Simulation summary

Ag2HgSnS2Se2 (Fmm2, No. 42) by PET-OMat-S (machine-learned potential) → frequency of the lowest Γ-point optical mode (negative values denote imaginary frequencies) 25.32 cm⁻¹, lattice thermal conductivity (κxx + κyy + κzz)/3 at room temperature 0.724 W/m-K, directionally averaged lattice thermal conductivity at room temperature without isotope scattering 0.726 W/m-K
ordered In0.5Al1.5NAs (P3m1, No. 156), at 10 GPa by PET-MAD-S 1.6 (machine-learned potential) → frequency of the lowest Γ-point optical mode (negative values denote imaginary frequencies) 51.22 cm⁻¹